Calculated properties

- gas-phase dissociative ionization e⁻ + Ta(NEt)F3 → TaF3 + NEt⁺ (rearranged) + 2 e⁻: CCSD(T)//ωB97X-D3(BJ) (remark: not checked against measurements) thermochemical onset at 0 K 12.81 eV